AM05 run on AgLi3H8N4 (space group #82), biaxially strained by -1.5% in the (001) plane finished: hole effective mass (harmonic mean over directions) = 2.485 m_e, elastic strain energy = 0.555 meV per atom, average of the two in-plane principal stresses (tension taken as positive) = -0.735 GPa
r²SCAN run on BaAl2HfO6 (space group #123) finished: hole effective mass (harmonic mean over directions) = 2.015 m_e
GGA-PBEsol run on Lu2GaAlO6 (space group Cm) (remark: doubtful) finished: hole effective mass (harmonic mean over directions) = 1.842 m_e
GGA-PBEsol run on MoSeTe, sheet, uniaxially strained in-plane by -0.75%, normal to a shortest lattice vector finished: hole effective mass (harmonic mean over directions) = 0.831 m_e
GGA-PBE run on MgZnGe2O6 (space group #146) finished: hole effective mass (harmonic mean over directions) = 2.253 m_e
SCAN run on calcium cyanamide (space group #166), -2.4% [11-20] uniaxial strain finished: hole effective mass (harmonic mean over directions) = 0.848 m_e, elastic strain energy = 2.096 meV per atom, axial stress under uniaxial loading (tensile positive) = -2.077 GPa
GGA-PBE run on HfSiC2 (space group #186) (remark: doubtful) finished: hole effective mass (harmonic mean over directions) = 1.139 m_e
LDA run on HfZrSnS6 (space group #156), biaxially strained by +2% in the (0001) plane finished: hole effective mass (harmonic mean over directions) = 0.580 m_e
GGA-PBE run on LiNiO6Cl (space group #149), biaxially strained by +1% in the (11-20) plane finished: hole effective mass (harmonic mean over directions) = 4.211 m_e, elastic strain energy = 0.677 meV per atom, average of the two in-plane principal stresses (tension taken as positive) = 1.567 GPa
LDA+U run on Pb2TiSnO6 (space group #25), [010], [001] shear strain component = +1.8% (remark: doubtful) finished: hole effective mass (harmonic mean over directions) = 0.634 m_e
GLLB-SC run on Zn3Sb2S2Cl8 (space group #12) finished: hole effective mass (harmonic mean over directions) = 1.817 m_e
PBE+U run on Ba2ZrTiO6 (space group #123), pressurized to 8 GPa (remark: doubtful) finished: hole effective mass (harmonic mean over directions) = 1.221 m_e